{"formula": "ZnSnSi2O7", "sg": "C2", "case": "Sb incorporated on the Si sublattice (Sb_Si), 1 in 6", "xc": "DFT (PBE)", "remark": "doubtful", "total spin magnetic moment of the cell [Bohr magnetons]": 0.925}
{"formula": "ZrO2", "case": "(100)-oriented slab, about 8 Å thick, with S for the outermost O", "xc": "SCAN", "theoretical energy band gap [eV]": 1.68}
{"formula": "CsCl-type AgY", "case": "neutral Y-on-Ag antisite defect (Y_Ag), 32-atom cell", "xc": "DFT-LDA", "average DOS within approximately ±0.4 eV of the Fermi level [states/eV per atom]": 1.016}
{"formula": "Bi3SbTe3Se3", "case": "2D sheet", "xc": "SCAN", "remark": "doubtful: it includes the strain energy of another functional's geometry", "formation energy [eV/atom]": -0.19}